First-principles data

- underdense amorphous InGaZnO$_{4}$ of density 5.24 g/cm³, Zn atom (bonded to 4 O; 3.50 Å from the defect) at interstitial H (charge -1; as H on metal; nearest metals Zn at 1.8 Å, In at 1.9 Å, In at 2.8 Å, Ga at 2.8 Å and In at 3.1 Å): r²SCAN (remark: such values missed their lab check; a learned potential made the glass; usually not the lowest form at this charge) ⁶⁷Zn quadrupolar coupling constant C_Q 19.6 MHz, η$_{Q}$ 0.23